First-principles data

According to r2SCAN with independent particles and HSEsol's gap, at 2000 nm, ZrPtSn (F-43m) (gap: own, wavelength: 2000, thickness: 500) has a refractive index at 2000 nm, if that lies below the direct gap of 3.871 and a birefringence at 2000 nm, if that lies below the direct gap of 0.000.

At the r2SCAN with independent particles and r2SCANh's gap, at 2000 nm level, chalcopyrite BeSnAs2 (I-42d) (gap: own, wavelength: 2000, thickness: 500) shows a refractive index at 2000 nm, if that lies below the direct gap of 3.289 and a birefringence at 2000 nm, if that lies below the direct gap of 0.145.